Computed values

Within HSE, a neutral oxygen interstitial in orthorhombic LaGe₅ (Immm) (Ge-rich case, periodic cell with 24 atoms) (remark: doubtful: it includes the strain energy of another functional's geometry) is found to have a ΔEf of -1.91 eV.